Calculated properties

Formula; Case; Method; Harmonic wavenumber (64-site cell, one k-point) [cm-1]
Si; (N_i–C_i) defect complex, charge -1, Cs symmetry, local vibrational mode: the 3rd highest of 6; RPBE at r2SCAN's lattice; 787